Simulation summary

Calculations on the bcc Mo Σ7(321)[-111] symmetric tilt GB with N solute (interstitial, 1.08 solute atoms per nm²) with LAK + Landauer transport (remark: the same calculation in r2SCAN missed its lab check on pure metals' clean boundaries; may not be converged) yield a specific resistance added to the clean boundary's of 0.024 fΩ m², a specific resistance of 0.825 fΩ m², a mean electron reflection probability of 48.6 % and a Landauer conductance per area of 0.5889 ×10¹⁵ S/m².

Calculations on Ta segregated at the fcc Ir Σ5 (210)[001] symmetric tilt GB (substituting for Ir, 6.05 solute atoms per nm²) with LAK + Landauer transport (remark: the same calculation in r2SCAN missed its lab check on pure metals' clean boundaries; may not be converged) yield a specific resistance added to the clean boundary's of 0.769 fΩ m², a specific resistance of 1.25 fΩ m², a mean electron reflection probability of 71.7 % and a Landauer conductance per area of 0.5717 ×10¹⁵ S/m².

With PBEsol + Landauer transport, we obtain for the asymmetric 52.2° Σ75 (3 -4 0)/(2 -11 10) grain boundary of CsCl-type NiAl with interstitial carbon (site ranked 2 of 108 from the most stable by a learned potential, 0.81 solute atoms per nm²) (remark: the same calculation in r2SCAN missed its lab check on pure metals' clean boundaries; may depend on the cell's size; may not be converged) a specific resistance added to the clean boundary's of 0.072 fΩ m², a specific resistance of 0.761 fΩ m², a mean electron reflection probability (incident from the (3 -4 0) grain) of 43.8 %, a mean electron reflection probability (incident from the (2 -11 10) grain) of 44.2 % and a Landauer conductance per area of 0.5786 ×10¹⁵ S/m².

Calculations on Co at the Σ11 [1-10] symmetric tilt grain boundary with (113) boundary plane in fcc Rh (substituting for Rh, 1.19 solute atoms per nm²) with r2SCAN + Landauer transport (remark: this method missed its lab check on pure metals' clean boundaries; what a magnetic solute adds depends strongly on the functional; may not be converged) yield a specific resistance added to the clean boundary's of 0.031 fΩ m², a specific resistance of 0.225 fΩ m², a mean electron reflection probability of 34.7 % and a Landauer conductance per area of 1.542 ×10¹⁵ S/m².